orthorhombic Ca-La-Ag compound Ca2LaAg3 (Cmmm, #65) | r2SCAN meta-GGA | density: 5.82 g/cm³ | energy above competing phases: 24 meV/atom | cohesive energy: 3.07 eV/atom | states at Fermi level: 0.67 per eV per atom
orthorhombic Pr-Sn-Bi compound Pr2Sn3Bi (Amm2, #38) | r2SCAN meta-GGA | density: 8.00 g/cm³ | energy above competing phases: 43 meV/atom | states at Fermi level: 0.37 per eV per atom
tetragonal MnInAlSe4 (manganese indium aluminum selenide) (I-4, #82) | r2SCAN meta-GGA | density: 4.50 g/cm³ | energy above competing phases: -3 meV/atom | cohesive energy: 3.66 eV/atom
tetragonal Nb3S2 (niobium sulfide) (I4/mmm, #139) | optB86b-vdW | density: 6.65 g/cm³ | energy above competing phases: 72 meV/atom | states at Fermi level: 0.42 per eV per atom
orthorhombic ordered Mg0.8Zn0.2Se (Cmc2_1, #36) | r2SCAN meta-GGA | density: 3.63 g/cm³ | energy above competing phases: 7 meV/atom | cohesive energy: 3.44 eV/atom
monoclinic Bi2P4O13 (C2/c, #15) | r2SCAN+rVV10 | density: 4.80 g/cm³ | energy above competing phases: -4 meV/atom | cohesive energy: 5.16 eV/atom
orthorhombic Sc2PtSi3 (scandium platinum silicide) (Fmmm, #69) | r2SCAN meta-GGA | density: 5.89 g/cm³ | energy above competing phases: 21 meV/atom | cohesive energy: 5.54 eV/atom | states at Fermi level: 0.47 per eV per atom
rhombohedral La-Pt-Al compound La2Pt6Al (R-3m, #166) | r2SCAN meta-GGA | density: 14.32 g/cm³ | energy above competing phases: 70 meV/atom | cohesive energy: 6.12 eV/atom | states at Fermi level: 0.63 per eV per atom